Computed values

DFT-r2SCAN predicts that Nd2S3 (Pnma, orthorhombic) (at 600 K) has an a-axis lattice thermal conductivity of a single 100 nm grain of 1.1 W/m-K, a κL along b in a single 100 nm grain of 1.6 W/m-K and a κL ∥ c (within one 100 nm grain) of 0.91 W/m-K.

r2SCAN+rVV10 predicts that Cu2Ga2STe3 (C2, monoclinic) (at 600 K) has an a-axis lattice thermal conductivity of a single 100 nm grain of 2.1 W/m-K, a κL along b in a single 100 nm grain of 2.2 W/m-K and a κL ∥ c (within one 100 nm grain) of 2.2 W/m-K.

r2SCAN+U gives MnO6Ta2 (P42/mnm, tetragonal) (at 600 K) an a-axis lattice thermal conductivity of a single 100 nm grain of 3.0 W/m-K, a κL along b in a single 100 nm grain of 3.0 W/m-K and a κL ∥ c (within one 100 nm grain) of 2.6 W/m-K.

r2SCAN+U predicts that La2MnGaO6 (P21/c) has a highest phonon frequency ω_max of 697 1/cm, an average phonon frequency ⟨ω⟩ of 311 1/cm, a first-moment Debye temperature of 597 K, a width of the widest forbidden frequency range between phonon bands of 0 1/cm, a zero-point energy of 57.9 meV atom⁻¹ and a heat capacity per unit mass at constant volume and 298 K of 0.405 J/g·K.